At the vdW-DF3-opt2 level, BaSr2Mg2As4 in C2/m (remark: doubtful: it includes the strain energy of another functional's geometry) shows a mixing energy relative to Ba3Mg2As4 and Sr3Mg2As4 in the C2/m structure of 21.26 meV atom⁻¹.